Calculated properties

GFN1-xTB (tight binding) predicts that tetragonal Al2PAs [P-4m2] (under an applied pressure of 4 GPa) has a mean atomic volume of 20.4 Å³ per atom. HSE06 hybrid DFT predicts that orthorhombic InAl [Pmmn] has a theoretical bandgap energy of 0.00 eV. r2SCAN meta-GGA predicts that HfAu4 [I4/m] has an electronic DOS in a window of about ±0.2 eV centered on the Fermi energy of 0.253 states/eV per atom. GGA-PBEsol predicts that orthorhombic Pt3Pd3Ag3In2Si [Cmm2] has an E_f of -0.30 eV atom⁻¹. N12 predicts that tetragonal BeOsGe [I4mm] has a single-crystal elastic constant C13 of 128.5 GPa, a single-crystal elastic constant C33 of 451.8 GPa, a single-crystal elastic constant C44 of 198.5 GPa, a Voigt-Reuss-Hill Poisson ratio ν_VRH of 0.202, a v_L (polycrystal) of 6.070 km s⁻¹ and a polycrystalline shear wave velocity of 3.709 km s⁻¹. HSE06 hybrid DFT gives Sr2CuZnO4 [P4/mmm] (-1% biaxial strain in the (001) plane) a theoretical bandgap energy of 0.00 eV. r2SCAN+rVV10 predicts that tetragonal BaAlIn3 [I4mm] has an E_f of -0.46 eV atom⁻¹. HSE12s predicts that bcc Ta (shear strain of +2.25% between the [110] and [001] directions) has an electronic DOS in a window of about ±0.2 eV centered on the Fermi energy of 1.115 states/eV per atom and a Fermi-surface average of v_F of 6.771 10⁵ m/s. DFT-LDA gives TaZrMn4 [F-43m] (on the lattice of HfZrMn4) an electronic DOS in a window of about ±0.2 eV centered on the Fermi energy of 1.467 states/eV per atom, a spin polarization near the Fermi level of 6.17 % and a highest spin moment of any atom of 0.626 μ_B. GGA-PBEsol gives tetragonal Ti2Mo2C3 [I4/mmm] a bulk modulus K of 264 GPa. AM05 gives rhombohedral Cd3HgS4 [R3m] (remark: without LO-TO splitting) an ω_max(Γ) of 308 cm⁻¹. PBEsol+D3 predicts that trigonal InGa2AsSb2 [P3m1] ((10-10) biaxial strain, ε = -4.5%) has an electronic DOS in a window of about ±0.2 eV centered on the Fermi energy of 0.069 states/eV per atom.